| crystal | symmetry | case | theory | remark | result |
|---|---|---|---|---|---|
| Ir4Si3As2Te3(201) surface | P1 | - | r²SCAN+rVV10 | may be polar | surface energy γ 1.42 J/m² |
| Ta4BeSi3As4(001) surface | P-42m | slab: large | r2SCAN | - | meta-GGA (r2SCAN) adsorption energy for *F 0.01 eV |
| MgHfTa2O8 | C2/c | - | HSE06 | - | ε_s 19.2 |
| Zn3GeTe5 | P1 | - | r²SCAN+rVV10 | - | bulk modulus B 37 GPa |